Computed values

With Hartree-Fock, we obtain for Ga$_2$S$_2$Se [Cc] (remark: without LO-TO splitting) a highest zone-center phonon frequency of 428 cm⁻¹.

Calculations on Y$_2$BiO$_2$ [I4/mmm] with r2SCAN (remark: without LO-TO splitting) yield a highest zone-center phonon frequency of 537 cm⁻¹.

Calculations on CaY$_4$ [I4/m] with PBEsol (remark: without LO-TO splitting) yield a highest zone-center phonon frequency of 167 cm⁻¹.

Calculations on B$_2$PSb [R3m] (+1.5% biaxial strain in the (0001) plane) with r2SCAN (remark: without LO-TO splitting) yield a highest zone-center phonon frequency of 757 cm⁻¹.

With r2SCAN, we obtain for TaAu [P4/nmm] (remark: without LO-TO splitting) a highest zone-center phonon frequency of 146 cm⁻¹.

With PET-OMAD-S (machine-learned potential), we obtain for In$_4$Al$_2$PAs$_5$ [P3m1] (remark: without LO-TO splitting) a highest zone-center phonon frequency of 361 cm⁻¹.

Calculations on Cd$_4$ZnSeTe$_4$ [I-4m2] (-1.5% biaxial strain in the (001) plane) with r2SCAN (remark: without LO-TO splitting) yield a highest zone-center phonon frequency of 187 cm⁻¹.

With LDA, we obtain for PdIn [Pm-3m] (-2% biaxial strain in the (111) plane) (remark: without LO-TO splitting) a highest zone-center phonon frequency of 169 cm⁻¹.

With HSE06, we obtain for BaCdGa [P6$_3$/mmc] (remark: without LO-TO splitting) a highest zone-center phonon frequency of 140 cm⁻¹.

With r2SCAN, we obtain for Ca2BN2I [R-3m] (remark: without LO-TO splitting) a highest zone-center phonon frequency of 1753 cm⁻¹.

Calculations on AgZn$_2$InSe$_4$ [I-42m] (-4.5% biaxial strain in the (001) plane, other dimensions held) with PBEsol (remark: without LO-TO splitting) yield a highest zone-center phonon frequency of 251 cm⁻¹.

Calculations on RbZnP [P4/nmm] with PBEsol (remark: without LO-TO splitting) yield a highest zone-center phonon frequency of 274 cm⁻¹.

With rVV10, we obtain for HfTiSe$_4$ [P2/m] (-1% biaxial strain in the (100) plane) (remark: without LO-TO splitting) a highest zone-center phonon frequency of 257 cm⁻¹.

With PBEsol, we obtain for Al$_4$PAs$_2$Sb [I-4] (remark: without LO-TO splitting) a highest zone-center phonon frequency of 390 cm⁻¹.

Calculations on La4N3 [Pm-3m] with HSE06 (remark: without LO-TO splitting) yield a highest zone-center phonon frequency of 300 cm⁻¹.

Calculations on In$_4$GaP$_5$ [I-4] (-1.5% uniaxial strain along [100]) with MACE-MPA-0 (machine-learned potential) (remark: without LO-TO splitting) yield a highest zone-center phonon frequency of 328 cm⁻¹.